{"formula": "diffusion of the pair of substitutional S and a vacancy on Al sites along the coincidence interface of Al3Sc(111) with Ti(0001)", "case": "matched at 1:4 surface cells, rotated by 0°, Ti strained by -1.6% and -1.6%", "xc": "r2SCAN meta-GGA", "remark": "this method missed its lab check; an idealized interface", "segregation energy from the same defect in bulk Al3Sc (negative if bound) [eV]": -0.95}